Calculated properties

formula & case & theory & remark & result \\
\hline
clean GaAs(110) surface & O atom (bonded to C; one of 2 alike) of intact adsorbed CoCp(CO)2, adsorbed at an areal density of 0.74/nm² & r2SCAN ΔSCF on r2SCAN+rVV10 geometries & not checked against measurements & initial-state part of the O 1s shift (relative to O bonded to C in gaseous CoCp(CO)2) 1.37 eV \\
bare Al(111) & O atom (bonded to C and Si; O-C 1.47 Å, O-Si 1.66 Å) of intact adsorbed Si(OEt)4, coverage 0.91 per nm² & r2SCAN ΔSCF on r2SCAN+rVV10 geometries & not checked against measurements & initial-state part of the O 1s shift (relative to O bonded to C and Si in gaseous Si(OEt)4, after adding the adsorbate-free surface's work function) 2.41 eV \\
hydroxyl-covered hexagonal La$_2$O$_3$(0001) bearing 10.0 OH groups per square nanometer & O atom (bonded to H and C, and to La of the surface; donating an H bond to O) of intact adsorbed HCOOH, adsorbed at an areal density of 0.83/nm² & r2SCAN ΔSCF on r2SCAN+rVV10 geometries & its lab check passed, but had no case like this; one of several forms of this termination; the surface is metastable, as it has a lower form; the substrate's O line converged slowly; at best metastable, as a reacted form is lower; a bond of the surface opens & O 1s XPS shift due to initial-state effects, measured from the substrate's own peak 2.25 eV \\